NbNi (P4/mmm)
functional: AM05
energy of formation: -0.16 eV per atom
lab value: NbNi (phase not stated): formation enthalpy -45.2 kJ/mol

hexagonal AuAgCs2Te2 (P-6m2)
functional: PET-MAD-S 1.6 (machine-learned potential)
energy of formation: -0.79 eV per atom

cubic TlSc3O (Pm-3m)
functional: LAK
energy of formation: -1.38 eV per atom

L12 Ru3Nb
functional: LDA
remark: doubtful: it includes the strain energy of another functional's geometry
energy of formation: -0.12 eV per atom

β-MnO2
functional: HSE06
energy of formation: -1.63 eV per atom
lab value: formation enthalpy -124.2 kcal/mol, or -1.795 eV/atom (pyrolusite, 298 K)

tetragonal ZnPtHfMg (P42/mmc)
functional: mBEEF
energy of formation: -0.69 eV per atom

IrSnTe4 (P2/m)
functional: RPA@r²SCAN
energy of formation: -0.25 eV per atom

rhombohedral WTi4C4N (R-3m)
functional: SevenNet-0 (machine-learned potential)
energy of formation: -0.96 eV per atom

cubic Pb2HfBaO6 (F-43m)
functional: GAM
energy of formation: -1.83 eV per atom

trigonal GeSiC2 (P3m1)
functional: r2SCAN
energy of formation: 0.44 eV per atom

trigonal Tl2PdF6 (P-3m1)
functional: r2SCAN
energy of formation: -1.82 eV per atom

rhombohedral Cd3HgS3Te (R3m)
functional: PET-OMat-S (machine-learned potential)
energy of formation: -0.47 eV per atom

cubic PdNiV6 (Pm-3)
functional: r2SCAN
energy of formation: -0.14 eV per atom

hexagonal GaInLu4N2 (P-6m2)
functional: LDA
remark: doubtful: it includes the strain energy of another functional's geometry
energy of formation: -1.27 eV per atom

orthorhombic WMo3S8 (Imm2)
functional: HSE06+D3(BJ)
remark: doubtful: it includes the strain energy of another functional's geometry
energy of formation: -1.05 eV per atom

tetragonal Pd4GeSi (P4/mmm)
functional: PBEsol
energy of formation: -0.56 eV per atom